Within HSE06, the (010) surface of HfTi2SiO8 (Imm2) (9.7 Å film) is found to have an electron affinity (EA) of 5.09 eV.

Within LDA, Ir2In5(0 0 1) surface (C2/c, #15) (t_film = 11.4 Å) is found to have a calculated E_gap of 0.00 eV.